1. Cs$_2$RbKI$_4$ (space group #65): PBEsol mean electronic relative permittivity 2.883, long-wavelength refractive index (mean over directions) 1.698
2. Zr$_2$Ta$_5$NbO$_{12}$ (space group #1): r2SCAN+D3(BJ)-ATM mean electronic relative permittivity 6.233, long-wavelength refractive index (mean over directions) 2.497
3. K$_5$NaO$_2$S (space group #8): PBEsol (remark: doubtful) mean electronic relative permittivity 3.414, long-wavelength refractive index (mean over directions) 1.848
4. sodium iodate (space group #161): PBEsol mean electronic relative permittivity 3.951, long-wavelength refractive index (mean over directions) 1.988, birefringence (extraordinary less ordinary index) -0.093 [experimental value: NaIO3 (orthorhombic, Pnma): refractive index 1.74 (at 589 nm, greatest principal value)]
5. NaGaIn$_2$I$_6$ (space group #148): r²SCAN (remark: doubtful) mean electronic relative permittivity 5.394, long-wavelength refractive index (mean over directions) 2.322
6. AsP$_3$O$_4$F$_4$ (space group #1): r2SCAN+D3(BJ) (remark: doubtful: it relaxed to a cell whose proportions differ from the given one's by over 8%) mean electronic relative permittivity 2.687, long-wavelength refractive index (mean over directions) 1.639
7. K$_2$AuAs (space group #63): r²SCAN (remark: doubtful) mean electronic relative permittivity 6.453, long-wavelength refractive index (mean over directions) 2.540
8. Au$_2$Cu$_2$TiS$_4$ (space group #121): PBEsol (remark: doubtful) mean electronic relative permittivity 11.36, long-wavelength refractive index (mean over directions) 3.371
9. KAsF6 (space group R-3): PBEsol mean electronic relative permittivity 1.994, long-wavelength refractive index (mean over directions) 1.412, birefringence (extraordinary less ordinary index) 0.015
10. BaSrMgAs2 (space group Cmc21): SG4 (remark: doubtful) mean electronic relative permittivity 9.503, long-wavelength refractive index (mean over directions) 3.083
11. K$_3$Na$_3$H$_4$F$_2$ (space group #8): r²SCAN mean electronic relative permittivity 2.428, long-wavelength refractive index (mean over directions) 1.558
12. Sc$_2$AlN$_3$ (space group #12): PBEsol (remark: doubtful) mean electronic relative permittivity 9.661, long-wavelength refractive index (mean over directions) 3.108
13. In$_2$GaAuO$_6$ (space group #2), at the lattice parameters of ScIn$_2$AuO$_6$: r²SCAN mean electronic relative permittivity 5.635, long-wavelength refractive index (mean over directions) 2.374
14. MgCd$_2$Zn$_2$Te$_5$ (space group #119): PBEsol (remark: doubtful) mean electronic relative permittivity 8.174, long-wavelength refractive index (mean over directions) 2.859
15. PtSiS (space group #29): r²SCAN mean electronic relative permittivity 13.57, long-wavelength refractive index (mean over directions) 3.683
16. Sn$_3$PbO$_6$ (space group #146): r²SCAN mean electronic relative permittivity 4.655, long-wavelength refractive index (mean over directions) 2.158